DFT results

formula, symmetry, system, method, remark, result
Ir2CoScB2, Cccm, "+2% biaxial strain parallel to (010), zero out-of-plane strain", DFT-LDA, -, density of states within about 0.4 eV of the Fermi level 0.506 states/eV per atom
Ni2PtSi2, P4/mbm, -, r2SCAN meta-GGA, -, resistivity from phonons at 300 K (in the basal plane) 24.61 μΩ cm; resistivity from phonons at 300 K (along c) 29.18 μΩ cm; electron-phonon coupling constant λ 0.172; electrons' mean free path at 300 K 15.51 nm
Sr2InO3F, P4/nmm, on the lattice of Ba2InO3F, DFT (PBEsol), without LO-TO splitting, highest zone-center phonon 567 cm-1
Cs2AgGaF6, Fm-3m, -, DFT-LDA, -, calculated band gap 2.48 eV